r²SCAN predicts that interstitial Ni in Ni5Al3 in Cmmm (with the a axis shorter than b) (remark: not checked against measurements) has an activation volume of migration along the b axis of 0.7 Å3, a harmonic transition state theory (hTST) attempt frequency for jumps along b of 4.5 THz and an unstable-mode frequency (magnitude) at the saddle point for diffusion along the b axis of 3.0 THz. r²SCAN gives a missing Si atom in orthorhombic TiSi2 in #63 (remark: not checked against measurements) an activation volume of migration along the b axis of 3.3 Å3, a harmonic transition state theory (hTST) attempt frequency for jumps along b of 15 THz and an unstable-mode frequency (magnitude) at the saddle point for diffusion along the b axis of 5.3 THz.